DFT results

* Y₃AlC [No. 221], hole-type charge carriers: HSE06 + spin-orbit coupling highest power factor normalised by the relaxation time at 300 K 4.8 ×10¹⁰ W/(m K² s), highest power factor normalised by the relaxation time at 600 K 18 ×10¹⁰ W/(m K² s), highest power factor normalised by the relaxation time at 900 K 28 ×10¹⁰ W/(m K² s)
* Ba(N3)Cl [P21/m], holes: r2SCAN + spin-orbit coupling (remark: The holes are so heavy that they may hop rather than move in bands, which the calculation assumes) highest power factor normalised by the relaxation time at 300 K 13 ×10¹⁰ W/(m K² s), highest power factor normalised by the relaxation time at 600 K 16 ×10¹⁰ W/(m K² s), highest power factor normalised by the relaxation time at 900 K 14 ×10¹⁰ W/(m K² s)